First-principles data

B4O5Cl2 (C2)
functional: r²SCAN+rVV10
mass density: 1.72 g/cc
decomposition energy ΔE$_{d}$ (compound minus competing phases): 54 meV/atom
cohesive energy (E$_{coh}$): 6.01 eV per atom

rhombohedral PtAgKCl$_{6}$ (R3, rhombohedral)
functional: r²SCAN+rVV10
mass density: 4.04 g/cc
decomposition energy ΔE$_{d}$ (compound minus competing phases): 82 meV/atom
cohesive energy (E$_{coh}$): 3.05 eV per atom

MgZn2-type Os$_{2}$Sc
functional: DFT (r2SCAN)
mass density: 14.26 g/cc
decomposition energy ΔE$_{d}$ (compound minus competing phases): -181 meV/atom
cohesive energy (E$_{coh}$): 7.18 eV per atom
D(E$_{F}$): 0.88 per eV per atom

In2O3 (Pbcn)
functional: DFT (r2SCAN)
mass density: 7.47 g/cc
decomposition energy ΔE$_{d}$ (compound minus competing phases): 39 meV/atom
cohesive energy (E$_{coh}$): 4.48 eV per atom
experimental value: In2O3 (bcc, Ia-3): density = 7.18 g/cm³; In2O3 (cubic, Ia-3): cohesive energy = 2152 kJ/mol, or 4.461 eV per atom (atomization energy at 0 K)

orthorhombic AlAcO$_{3}$ (Pnma, orthorhombic)
functional: DFT (r2SCAN)
mass density: 6.61 g/cc
decomposition energy ΔE$_{d}$ (compound minus competing phases): 136 meV/atom
cohesive energy (E$_{coh}$): 6.59 eV per atom

tetragonal BeLi$_{2}$SiO$_{4}$ (I-4, tetragonal)
functional: DFT (PBEsol)
mass density: 2.71 g/cc
experimental value: BeLi2SiO4 (liberite, Pc): density = 2.688 g/cm³

SmAuSb2 (P4/nmm)
functional: r²SCAN+rVV10
mass density: 9.98 g/cc
decomposition energy ΔE$_{d}$ (compound minus competing phases): 43 meV/atom
D(E$_{F}$): 0.27 per eV per atom

tetragonal GeO$_{2}$
functional: DFT (r2SCAN)
mass density: 6.22 g/cc
decomposition energy ΔE$_{d}$ (compound minus competing phases): -472 meV/atom
cohesive energy (E$_{coh}$): 5.00 eV per atom
experimental value: density = 6.239 g/cm³ (α, tetragonal, 293 K), cohesive energy = 4.9919 eV per atom (tetragonal, 0 K)